First-principles data

Y₂Ir₄Ga₃Ge (space group P4̄m2, No. 115)
functional: DFT (r2SCAN)
abs. cross section per particle volume (small sphere in water, 400–700 nm): 16 μm²/μm³
abs. cross section per particle volume (small sphere in water, 700–1350 nm): 5.6 μm²/μm³

ScZr₂Rh (space group Immm, No. 71)
functional: DFT (r2SCAN)
abs. cross section per particle volume (small sphere in water, 400–700 nm): 16 μm²/μm³
abs. cross section per particle volume (small sphere in water, 700–1350 nm): 4.8 μm²/μm³

Y₂GeSi₂ (space group Immm, No. 71)
functional: DFT (r2SCAN)
abs. cross section per particle volume (small sphere in water, 400–700 nm): 13 μm²/μm³
abs. cross section per particle volume (small sphere in water, 700–1350 nm): 4.2 μm²/μm³

Y₄AsTe₃ (space group Cmmm, No. 65)
functional: r2SCAN+rVV10
abs. cross section per particle volume (small sphere in water, 400–700 nm): 16 μm²/μm³
abs. cross section per particle volume (small sphere in water, 700–1350 nm): 17 μm²/μm³